Calculated properties

* NaAgCO3 in P63/mmc: r2SCAN meta-GGA (remark: doubtful: the cell and its end members may not have kept one structure) mixing energy relative to Na₂CO₃ and Ag₂CO₃ in the P63/mmc structure -30.36 meV per atom